Q: What does MACE-MPA-0 (machine-learned potential) give for Co1 Ru1 Si4 [R-3m, rhombohedral] (remark: doubtful: it relaxed to a cell whose proportions differ from the given one's by over 8%)?
A: The mean atomic volume is 14.0 A^3/atom.

Q: What does DFT (LDA) give for ordered In0.5Ga0.5Te [P-6m2, hexagonal]?
A: The mean atomic volume is 31.0 A^3/atom.

Q: What does DFT-PBE give for SnTiO3 [Amm2] (at 2.5 GPa)?
A: The mean atomic volume is 12.7 A^3/atom.

Q: What does SevenNet-0 (machine-learned potential) give for C1 Hf2 N2 Ti1 [Imm2, orthorhombic] (+2.25% biaxial strain in the (001) plane)?
A: The mean atomic volume is 11.6 A^3/atom.